First-principles data

one Mn atom on a free-standing octahedral (1T) HfSe2 monolayer missing one Se atom from the upper face and a nearest Se atom from the lower face was studied in r2SCAN+rVV10 (remark: this method missed its lab check; the empty opening is metastable), where its depth of the deepest binding site below the free-atom energy (positive if bound) equals 2.86 eV, its most favourable site energy per Mn atom relative to bulk Mn equals 0.59 eV and its most favorable site energy, adatom on the perfect sheet as reference equals -0.79 eV. The Mo_Cu–Cl_Cu defect pair in Cu (#225) (108-site supercell, pair separation 4.92 Å, ideal site separation 5.05 Å, 1 common host neighbor) was studied in RPBE on rescaled r2SCAN geometries (remark: the same calculation in r2SCAN missed its lab check on indium's pairs in Cu and Ag), where its binding energy Eb (positive values indicate an attractive interaction) equals 0.097 eV. lone Y adatom on a suspended h-BN sheet, one layer thick, with a tetravacancy of one N and its three neighbours, its 6 edge atoms replaced by O was studied in rev-vdW-DF2 on r2SCAN+rVV10 geometries (remark: the same calculation in r2SCAN+rVV10 missed its lab check), where its depth of the deepest binding site below the free-atom energy (positive if bound) equals 2.03 eV, its energy at the penetration transition state, referenced to the free atom equals -1.74 eV, its most favorable site energy, adatom on the perfect sheet as reference equals -1.46 eV and its relative energy of the pass-through transition state (zero: adatom on pristine sheet) equals -1.17 eV. Na adatom on free-standing O-doped 1H-MoTe2 monolayer (one upper-face Te replaced by O) was studied in HSE06+rVV10 on r2SCAN+rVV10 geometries (remark: the same calculation in r2SCAN+rVV10 missed its lab check), where its depth of the deepest binding site below the free-atom energy (positive if bound) equals 2.04 eV and its most favorable site energy, adatom on the perfect sheet as reference equals -0.87 eV. one Ir atom on a substrate-free 1T-HfSe2 single layer with an isolated Se vacancy in the upper atomic plane of Se was studied in r2SCAN+rVV10 (remark: this method missed its lab check), where its depth of the deepest binding site below the free-atom energy (positive if bound) equals 7.31 eV, its most favourable site energy per Ir atom relative to bulk Ir equals 0.27 eV and its most favorable site energy, adatom on the perfect sheet as reference equals -2.43 eV. isolated Ag atom on free-standing monolayer 1H-MoS2 containing a tilt grain boundary of misorientation angle 21.8° made of 5- and 7-membered rings with Mo-Mo homoelemental bonds was studied in HSE06+rVV10 on r2SCAN+rVV10 geometries (remark: the same calculation in r2SCAN+rVV10 missed its lab check), where its depth of the deepest binding site below the free-atom energy (positive if bound) equals 2.53 eV, its energy at the penetration transition state, referenced to the free atom equals 0.21 eV, its most favorable site energy, adatom on the perfect sheet as reference equals -1.81 eV and its relative energy of the pass-through transition state (zero: adatom on pristine sheet) equals 0.93 eV. Within r2SCAN+rVV10, isolated Al atom on free-standing monolayer 1H-MoS2 containing a tilt grain boundary of misorientation angle 21.8° made of 5- and 7-membered rings with Mo-Mo homoelemental bonds (remark: this method missed its lab check) is found to have a depth of the deepest binding site below the free-atom energy (positive if bound) of 3.98 eV, a most favourable site energy per Al atom relative to bulk Al of -0.25 eV and a most favorable site energy, adatom on the perfect sheet as reference of -2.41 eV. Within r2SCAN+rVV10, one Ta atom on a substrate-free 1T-SnS2 single layer with an isolated S vacancy in the upper atomic plane of S (remark: this method missed its lab check; may not be converged) is found to have a depth of the deepest binding site below the free-atom energy (positive if bound) of 9.02 eV, an energy at the penetration transition state, referenced to the free atom of -6.19 eV, a most favourable site energy per Ta atom relative to bulk Ta of -0.71 eV, a formation energy of the pass-through transition state, referenced to bulk Ta of 2.11 eV, a most favorable site energy, adatom on the perfect sheet as reference of -1.96 eV and a relative energy of the pass-through transition state (zero: adatom on pristine sheet) of 0.87 eV. Ru adatom on a free-standing 1H-MoTe2 monolayer with a V_Te2 column vacancy (top and bottom Te of the same column missing) was studied in r2SCAN+rVV10 (remark: this method missed its lab check), where its depth of the deepest binding site below the free-atom energy (positive if bound) equals 5.41 eV, its energy at the penetration transition state, referenced to the free atom equals -4.97 eV, its most favourable site energy per Ru atom relative to bulk Ru equals 1.26 eV, its formation energy of the pass-through transition state, referenced to bulk Ru equals 1.70 eV, its most favorable site energy, adatom on the perfect sheet as reference equals -2.71 eV and its relative energy of the pass-through transition state (zero: adatom on pristine sheet) equals -2.27 eV. Within r2SCAN+rVV10 on rev-vdW-DF2 geometries, one gold atom on an unsupported 1H-phase TaS2 monolayer with one sulfur vacancy on the upper side (remark: this method missed its lab check; noisy, as this method makes the sheet falsely magnetic) is found to have a depth of the deepest binding site below the free-atom energy (positive if bound) of 3.89 eV, an energy at the penetration transition state, referenced to the free atom of 0.44 eV, a most favorable site energy, adatom on the perfect sheet as reference of -2.18 eV and a relative energy of the pass-through transition state (zero: adatom on pristine sheet) of 2.15 eV. Within r2SCAN+rVV10, one Pb atom on free-standing monolayer 1H-WS2 with two neighbouring empty S columns (remark: this method missed its lab check) is found to have a depth of the deepest binding site below the free-atom energy (positive if bound) of 3.29 eV, an energy at the penetration transition state, referenced to the free atom of 1.05 eV, a most favourable site energy per Pb atom relative to bulk Pb of -0.18 eV, a formation energy of the pass-through transition state, referenced to bulk Pb of 4.15 eV, a most favorable site energy, adatom on the perfect sheet as reference of -2.34 eV and a relative energy of the pass-through transition state (zero: adatom on pristine sheet) of 2.00 eV. Within PBEsol on rescaled r2SCAN geometries, the N-O pair (interstitial N and O off-centre on a vacant Ir site) in Ir (Fm-3m) (108-site supercell, 3.11 Å apart, sharing no host neighbours, N beside 4 Ir, O beside 3 Ir) (remark: not checked against measurements; may include binding to the vacancy beside O; the interaction reaches far, so further shells and periodic images may matter) is found to have a binding energy Eb (positive values indicate an attractive interaction) of 0.337 eV.